Q: What does PBE give for the Ti_{In} defect in ordered In0.5Ga0.5Sb (P3m1, trigonal) (substituted fraction x = 1/9)?
A: The a-axis lattice constant is 4.518 Å, the unit cell dimension c is 7.479 Å, the mean dopant-site bond length (CN = 4) is 2.711 Å and the lattice volume change on a per-atom basis is -0.691 %.

Task: estimate the LDA result for Co6WTa (P-6m2, hexagonal) ((0001) biaxial strain, ε∥ = +0.75%).
Answer: a-axis lattice constant 5.070 Å and unit cell dimension c 4.015 Å

Q: What does PBEsol give for Mn substituting for Co in CoNi3Si4 (R3) (1 in 4)?
A: The a-axis lattice constant is 6.288 Å, the unit cell dimension c is 7.679 Å, the mean dopant-site bond length (CN = 7) is 2.361 Å and the lattice volume change on a per-atom basis is 0.201 %.

Q: What does PBEsol give for ordered Cs0.25Rb0.75 (Fm-3m, cubic)?
A: The a-axis lattice constant is 11.33 Å.

Task: estimate the PBE result for the Si_{P} defect in AlIn2PAs2 (Cm, monoclinic) (doped with 16.7% silicon).
Answer: a-axis lattice constant 13.92 Å, lattice constant b 4.198 Å, unit cell dimension c 5.987 Å, mean dopant-site bond length (CN = 4) 2.537 Å and lattice volume change on a per-atom basis 0.514 %

Task: estimate the PBE result for the Ga_{Ge} defect (site 2 of 6) in ordered Ge0.75Si0.25 (P3m1, trigonal) (substituted fraction x = 1/24).
Answer: a-axis lattice constant 4.010 Å, unit cell dimension c 13.20 Å, mean dopant-site bond length (CN = 4) 2.440 Å and lattice volume change on a per-atom basis 0.162 %

Q: What does r2SCAN give for BaSe3 (P-421m, tetragonal)?
A: The a-axis lattice constant is 7.354 Å and the unit cell dimension c is 4.280 Å.
Experimentally, it has a = 7.28, c = 4.25 Å (BaS3 type, X-ray powder diffraction).

Q: What does r2SCAN give for the Te_{As} defect (site 1 of 2) in B3As2Sb (P3m1, trigonal) (substituted fraction x = 1/8)?
A: The a-axis lattice constant is 3.540 Å, the unit cell dimension c is 8.604 Å, the mean dopant-site bond length (CN = 4) is 2.273 Å and the lattice volume change on a per-atom basis is 2.401 %.